DFT results

With r2SCAN, we obtain for a Zn atom (bonded to 4 O; 2.42 Å from the defect) at interstitial H (charge -1; as a hydroxyl; nearest metals Zn at 2.3 Å, Zn at 2.4 Å, Zn at 2.5 Å, Zn at 2.5 Å and Zn at 2.5 Å) in amorphous In-Zn oxide (In:Zn = 1:3) (remark: such values missed their lab check; a learned potential made the glass; it may ionize in a larger cell; metals trap two of the electrons, and in HSE06 such forms are almost never as stable as charge +1) a quadrupole coupling C_Q of ⁶⁷Zn of 17.2 MHz and a field-gradient asymmetry η of 0.78.

Calculations on a hydroxyl's O at interstitial H (charge +1) in amorphous In-Ga oxide (In:Ga = 1:5) with r2SCAN with half a core hole (remark: such values missed their lab check; a learned potential made the glass; some sites include a lasting rearrangement of the glass) yield a shift of the centroid of the O K-edge absorption (relative to the same atom without the defect, mean over 32 sites) of 1.32 eV, a shift of the centroid of the O K-edge absorption (relative to the same atom without the defect, lowest of 32 sites) of 0.88 eV, a shift of the centroid of the O K-edge absorption (relative to the same atom without the defect, highest of 32 sites) of 1.83 eV, a scatter (1σ) of the shift of the centroid of the O K-edge absorption (over 32 sites) of 0.23 eV, a shift of the centroid of the O K-edge absorption (relative to the same atom without the defect, mean over the 14 sites where it's bonded to 2 Ga) of 1.39 eV and a shift of the centroid of the O K-edge absorption (relative to the same atom without the defect, mean over the 5 sites where it's bonded to 2 In and 1 Ga) of 1.31 eV.

With harmonic transition-state theory on r2SCAN+rVV10//rev-vdW-DF2, we obtain for RhCl(PF3)2* dissociation into RhCl(PF3)* and PF3* on Rh(211) (remark: the same calculation in rev-vdW-DF2 missed its lab check on barriers; a bond is so stretched that an adsorbate may be little more than its pieces; it probably has a faster way to split; no saddle, as the path falls straight to the products; the slab's lower magnetic state isn't used) a log10 of the forward rate constant in s⁻¹ (200 °C) of 11.2, a log10 of the forward rate constant in s⁻¹ (300 °C) of 11.5 and a log10 of the forward rate constant in s⁻¹ (400 °C) of 11.7.

Calculations on anatase TiO2 (I41/amd) doped with Sn on 1.56% of the Ti sites (4.6×10²⁰ cm⁻³) (periodic dopants in charge state q = 0, undoped lattice parameters from r2SCAN, w/o SOC) with LAK on r2SCAN geometries (remark: not checked against measurements) yield a theoretical band gap of the undoped host of 2.740 eV and a theoretical gap between the doped cell's filled and empty bands (at the sampled k-points) of 2.767 eV.

Calculations on the reaction Al(CH3)2* → AlCH3* + CH3* (decomposition of an adsorbed fragment; the group's CH3 moves to a surface Ga atom that is bonded to its site, and its Al atom bonds to a surface P atom that is two bonds from its site) at two bonded surface atoms (Ga-CH3 and P-Al(CH3)2) on otherwise clean GaP(110) (1.25 nm² cell) with r2SCAN+rVV10 (remark: not checked against measurements; the initial surface has a lower form; the surface rearranged as it relaxed) yield a reaction energy of 0.04 eV.

With HSE06, we obtain for interstitial fluorine near the interface between amorphous HfO2 and the underlying amorphous InGa3Zn2O8 (depth of 5.4 Å in amorphous InGa3Zn2O8 from interface 1, 1 Ga neighbor(s) in charge state +1, 2 Zn neighbor(s) in charge state -1) (remark: one site in one model; a metastable level; the glass itself may hold the carrier; includes a wider rearrangement of the stack; involves a charge at which the stack's own anions bond to each other; the defect moves or rebonds away from this site; this method missed its lab check; includes rebonding) a mass-weighted displacement ΔQ between the charge states (+1/0) of 20.4 amu^½ Å.

With r2SCAN ΔSCF on r2SCAN+rVV10 geometries, we obtain for a surface O atom (bonded to 2 Hf, and to Hf of the adsorbate; 0.5 Å below the adsorbate-free surface's top heavy atom; one of 3 alike) beside the adsorbed product of the step O-H* + O-HfCl3* → (O)2HfCl2* + HCl (earlier: HfCl4 binds at O-H and loses Cl as HCl) on hydroxylated m-HfO2(001) at a bridging OH coverage of 7.6 nm⁻² (coverage = 0.95/nm2) (remark: its lab check passed, but had no case like this; the product may have lower forms) a core-level O 1s binding energy (from the vacuum level of the adsorbate-free surface, calibrated to one measured line) of 535.56 eV, a core-level O 1s binding-energy shift (relative to the substrate's own line) of 0.26 eV, an initial-state part of the O 1s shift (relative to the substrate's own line) of 0.14 eV and a final-state (screening) part of the O 1s shift (relative to the substrate's own line) of 0.12 eV.

With rev-vdW-DF2, we obtain for the reaction Ir(CH2CHCHCH2)(Cp)* → Ir(CH2CHCHCH2)* + (Cp)* on Ir(211) precovered with 7.7 CO per nm² (1.82 nm² cell) (remark: the barrier may be too high, as the path starts above the reactants' lowest state; DFT didn't follow the whole path) a Ir-C distance in the transition state (breaking bond) of 2.14 Å, a magnitude of the transition state's imaginary frequency (rigid slab) of 68 cm-1, a net Bader charge on the adsorbate in the transition state of 0.16 e and a zero-point correction to the forward barrier of -0.15 eV.

With r2SCAN+rVV10, we obtain for one Ar atom in a-Na2Si2O5 (at one cell's bottleneck, in a ring of 2 Na, 4 Si and 6 O atoms, centred 2.14 Å from the nearest atom of the undisturbed glass, closest contact Ar to O 2.58 Å) (remark: a learned potential made the glass) a length of the hop over the barrier of 4.6 Å, a largest net move of an atom of the glass in the hop over the barrier of 1.3 Å, a barrier of that single hop from its shallower side (at coarser settings) of 0.78 eV and a barrier of that single hop from its deeper side (at coarser settings) of 0.99 eV.

With harmonic transition-state theory on r2SCAN+rVV10//rev-vdW-DF2, we obtain for the reaction H2* → 2 H* on Si-terminated PtSi(011) (axes b < a < c) precovered with 15.8 Si per nm² (periodic surface cell of 1.58 square nanometres) (remark: the same calculation in rev-vdW-DF2 missed its lab check on clean surfaces' barriers; the surface itself rearranges; the layer rearranges into a lower form than its reference; an adsorbed state may be short-lived; the search may have missed a lower arrangement of the layer) a log10 of the backward rate constant in s⁻¹ (300 °C, per site at unit coverages) of -2.5.

With r2SCAN+rVV10 + harmonic transition-state theory on rescaled r2SCAN geometries and vibrations, we obtain for F_i migration in niobium monocarbide (NbC) (Fm-3m, #225) (F on the C sublattice in equilibrium, displaced C ejected, ambient 1 bar HF plus 1 bar H2, dilute-limit, compound formation neglected) (remark: not checked against measurements; the defect's cell may have distorted, which slightly raises its energy; one saddle of the network is mostly a move of host atoms, with an assumed prefactor) a log10 of the permeability in atoms/(m s) (100 °C) of -64.9, a log10 of the permeability in atoms/(m s) (400 °C) of -28.2 and a log10 of the permeability in atoms/(m s) (800 °C) of -11.1.

Calculations on one impact of a neutral 5 eV H atom on rearranged form of amorphous Si3N4 with F and NH (incident along the normal, aimed at a point 0.1 Å from the highest Si atom, on a line that passes 0.69 Å from F 0.6 Å above the top and 0.10 Å from Si 0.8 Å below the top, slab at 0 K, depths below the host's highest atom, negative above it) with r2SCAN molecular dynamics (remark: the total energy wasn't well conserved; one trajectory, not a mean; a learned potential made the glass) yield a kinetic energy of the slab (at 0.3 fs) of 0.00 eV, a kinetic energy of the slab (at 2.3 fs) of 0.00 eV, a kinetic energy of the slab (at 4.4 fs) of 0.00 eV, a kinetic energy of the slab (at 6.6 fs) of 0.01 eV, a kinetic energy of the slab (at 9.5 fs) of 0.15 eV and a kinetic energy of the slab (at 12.3 fs) of 0.35 eV.

With ωB97X-D3(BJ), we obtain for gaseous Cu(nacnac)(NCMe)⁺ (doublet, rearranged, cation of: (acetonitrile)(N,N'-dimethyl-2,4-pentanediiminato)copper) a Hirshfeld charge on the Cu atom of 0.38 e and a Hirshfeld spin population on the Cu atom of 0.04.

With HSE06 on r2SCAN geometries, we obtain for an In atom (bonded to 5 O and 1 H; to 6 O without the defect; 2.05 Å from the defect) at an O vacancy holding one H (charge +1; as H on metal; the missing O was bonded to 3 In; nearest metals In at 2.0 Å, In at 2.0 Å, In at 2.2 Å, Zn at 3.3 Å and In at 3.6 Å) in non-crystalline In-Zn oxide of metal composition In:Zn = 5:1 (remark: such values missed their lab check, which had only other elements; a learned potential made the glass) a quadrupole coupling C_Q of ¹¹⁵In of -150 MHz.

Calculations on B on Ga's site next to a vacancy of Ga in wurtzite GaN (P63mc) (charge 0, C1 symmetry, local vibrational mode: the 5th highest of 6, in a phonon gap) with r2SCAN (remark: its lab check passed, but had no case like this; the ground state's spin is unsure) yield a harmonic wavenumber of 444 cm-1 and a harmonic wavenumber (¹⁰B in place of ¹¹B at the defect's B) of 448 cm-1.

Calculations on the Mn_Al defect in YAl3N4 (Cm, #8) (alloy with ordered site occupancy, 2a crystallographic site with 4 adjacent nitrogen atoms, 1.95 Å away on average) with HSE06 (remark: this method missed its lab check) yield a highest stable charge of 3 e and a lowest stable charge of -1 e.

Calculations on a Ca_Ga-Li_i pair in monoclinic gallium(III) oxide (charge-state-specific ground-state geometry) with r2SCAN (remark: not checked against measurements) yield a relaxation volume (charge 0) of 18.6 Å³, a slope of the formation energy with tensile biaxial strain in the (001) plane (charge 0) of -390 meV/% and a slope of the formation energy with tensile strain under uniaxial stress along [100] (charge 0) of -154 meV/%.

Calculations on the aqueous complexation reaction [TiO(OH)4]²⁻ + C2H6O2 = [TiO(C2H4O2)(OH)2]²⁻ + 2 H2O (ligand, in any protonation state: ethylene glycol) with ωB97M-V/SMD//B3LYP-D4 with 12 explicit outer waters (remark: not checked against measurements, and ωB97M-V/SMD's mean absolute error on binding constants is 2.5 log units) yield a log10 of the equilibrium constant at 25 °C of 4.2 and a standard Gibbs energy of reaction at 25 °C of -23.7 kJ/mol.

Calculations on an In atom (neighbours O at 2.00, 2.05, 2.07 and 2.08 Å; nearest metal Ga at 3.17 Å; 2.9 Å from the defect) at an O vacancy holding one H (charge 0; as H on metal; the missing O was bonded to 2 In and 1 Zn; nearest metals Zn at 1.9 Å, In at 1.9 Å, In at 2.9 Å, In at 2.9 Å and Ga at 3.2 Å) in amorphous 4:2:3 indium-gallium-zinc oxide with LAK on r2SCAN geometries (remark: not checked against measurements; a learned potential made the glass; the isotropic part lacks core polarization; this form is never the stable one in HSE06) yield an isotropic ¹¹⁵In hyperfine coupling of -33.8 MHz, a principal ¹¹⁵In hyperfine value (smallest in size) of -32.8 MHz, a principal ¹¹⁵In hyperfine value (middle in size) of -33.1 MHz and a principal ¹¹⁵In hyperfine value (largest in size) of -35.7 MHz.

With ωB97M-V//ωB97X-D3(BJ), we obtain for gaseous NbO(OH)(OiPr)2 (name: hydroxodiisopropoxooxoniobium) a Nb 4d share of the extra electron's orbital in the relaxed anion of 62 %, a O 2p share of the extra electron's orbital in the relaxed anion of 18 %, a Nb 5s share of the extra electron's orbital in the relaxed anion of 13 %, a share of the extra electron's orbital in the relaxed anion that lies outside the free atoms' occupied shells of 4 % and a root-mean-square radius of the extra electron's orbital in the relaxed anion of 1.7 Å.

With RPBE on r2SCAN geometries, we obtain for Re_i migration in tantalum disilicide (TaSi2) (P6222, #180) (remark: not checked against measurements) a migration barrier (in all three dimensions) of 1.64 eV and a solution energy at the highest saddle (against bulk Re) of 5.62 eV.

With r2SCAN+rVV10, we obtain for the 5-cation-layer CeO2(111) slab (fluorite, Fm-3m) in vacuum (with 5 adsorbed HF per face in a 51 Å² surface unit cell) (remark: not checked against measurements; some molecules are loosely bound and turn easily; sensitive to the arrangement of H; the k-mesh can miss a band edge) an ionisation energy (mean of both faces) of 8.04 eV, an electron affinity (mean of both faces) of 5.87 eV and a theoretical band gap (counting any surface states) of 2.18 eV.

With LDA, we obtain for perovskite BaTiO3 with 1 Cd for Ba in 8 formula units (stress-free, space group Amm2, pseudocubic axes a ≤ b ≤ c) (remark: not checked against measurements; functionals give different space groups; the cell is polar, so this may be a frozen ferroelectric's response; one mode may be slightly unstable; includes local shifts around the defects) an ionic polarization from formal charges of 24.0 μC/cm².

Calculations on an O atom (neighbours Zn at 1.89 Å (which has 4 O), Zn at 2.01 Å (4 O), Zn at 2.02 Å (4 O), In at 2.31 Å (5 O); 3.3 Å from the defect) at an O vacancy (charge +2; the missing O was bonded to 2 In and 2 Zn; nearest metals In at 2.1 Å, Zn at 2.4 Å, In at 2.5 Å, Zn at 2.7 Å and Zn at 2.9 Å) in amorphous In-Ga-Zn oxide (In:Ga:Zn = 5:1:3) with LAK ΔSCF on r2SCAN geometries (remark: not checked against measurements; a learned potential made the glass; includes a lasting rearrangement of the glass; without the cell's charged background, about 0.2 eV higher per unit of positive charge) yield a core-level O 1s binding-energy shift (relative to its element's mean in the defect-free film) of -0.28 eV.

Calculations on Y on Hf's site in HfN (Fm-3m) with PBEsol on r2SCAN geometries (remark: not checked against measurements) yield a solution energy (against bulk Y and bulk Hf) of 0.04 eV.

With LAK ΔSCF on r2SCAN geometries, we obtain for an In atom (with a share of the trapped electrons; neighbours O at 2.14, 2.15, 2.23 and 2.41 Å; nearest metal In at 2.85 Å; 4.0 Å from the defect) at interstitial H (charge -1; as a hydroxyl; nearest metals Zn at 2.3 Å, In at 2.5 Å, Zn at 2.5 Å, In at 2.7 Å and In at 3.0 Å) in amorphous 3:1:1 indium-gallium-zinc oxide (remark: not checked against measurements; a learned potential made the glass; metals trap two of the electrons, and in HSE06 such forms are almost never as stable as charge +1; without the cell's charged background, about 0.2 eV higher per unit of positive charge) a core-level In 3d binding-energy shift (relative to its element's mean in the defect-free film) of -0.51 eV.

With r2SCAN+rVV10, we obtain for the etch step *Al + *OH + HCl(g) + H2O(g) → *Al-Cl + H2O(g) + H2O(g) (HCl turning OH into H2O, with H2O as the proton's relay) on AlN(10-10) with all top-layer Al and N atoms singly terminated by OH and H, respectively (lateral cell size: 0.93 nm²) (remark: the saddle covers only a later part of the step; the surface is metastable, as it has a lower form) a change in the cell's outward dipole (at the transition state, from the surface before the step) of 0.11 e Å.

Calculations on the reaction 26 TiSi(s) + Ti(N(CH3)2)3Cp(g) → 13 TiSi2(s) + 11 TiC(s) + 3 TiN(s) + 23/2 H2(g) with r2SCAN+rVV10//rev-vdW-DF2 (remark: this method missed its lab check, putting depositions too far uphill) yield an electronic reaction energy of -8.44 eV, a reaction free energy with each gas at 1 bar (200 °C) of -16.96 eV, a reaction free energy with each gas at 1 bar (300 °C) of -18.16 eV and a reaction free energy with each gas at 1 bar (400 °C) of -19.38 eV.

Calculations on an ordered monolayer of the silanetriol C6H3F5O3Si (O-H* + R-Si(OH)3 → O-Si(OH)2R* + H2O, R = pentafluorophenyl) on hydroxylated α-Al2O3(0001) (15.3 bridging OH/nm²) (2.56 molecules per square nanometre, with 1 in the computational cell) with rev-vdW-DF2 (remark: this kind of calculation missed its lab check; the silanes aren't cross-linked) yield a monolayer thickness (from the uncoated surface's top atom to the molecules', not counting H) of 6.0 Å.

Calculations on the Ta_Pd defect in palladium silicide (Pd2Si) (P-62m, #189) (most favorable crystallographically distinct site, rich conditions limited only by the pure elements or spontaneous vacancies, no other intermetallics or compounds included) with optB86b-vdW on r2SCAN geometries (remark: not checked against measurements) yield a solution energy (Pd-rich, Ta from bulk Ta) of 1.19 eV and a solution energy (Si-rich, Ta from bulk Ta) of 0.18 eV.

With TASK on r2SCAN geometries, we obtain for rutile-phase GeO2 (space group P42/mnm) with 2.08% of the Ge atoms replaced by Ta (7.5×10²⁰ cm⁻³) (periodic dopants in charge state q = 0, undoped lattice parameters from r2SCAN, w/o SOC) (remark: not checked against measurements) a magnetic moment per dopant of 0.96 μB, a magnetic moment on Ta of 0.72 μB and a magnetic moment on Ta's neighbors of -0.12 μB.

With r2SCAN+rVV10, we obtain for a lone Ni adatom on free-standing phosphorene-like (puckered) monolayer GeSe (remark: depends on the cell's size; an unsure charge correction; such values missed their lab check) a transition level above valence band (+2/+1) of -0.51 eV, a transition level below conduction band (+2/+1) of 2.12 eV and a transition level relative to the vacuum level (+2/+1) of -5.50 eV.